HfTiN2 (P4/mmm), (110) surface, slab thickness = 6.6 Å by GGA-PBEsol => surface formation energy 1.5 J/m²
Si2GeSn (Cm) by GGA-PBEsol => DOS within ~0.2 eV of E_F 0.341 states/eV per atom, mean magnitude of the group velocity on the Fermi surface 9.117 10⁵ m/s
zincblende BP, (110) surface, slab thickness = 6.4 Å by GGA-PBE => average nearest-neighbor distance 1.916 angstrom, extent of the slab's atomic coordinates along the surface normal 5.099 angstrom, smallest interatomic separation 1.893 angstrom
chalcopyrite CdSnAs2 by r²SCAN => a-axis lattice constant 6.146 angstrom, lattice constant c 12.03 angstrom [measured: a = 6.092 Å (chalcopyrite, X-ray diffraction)]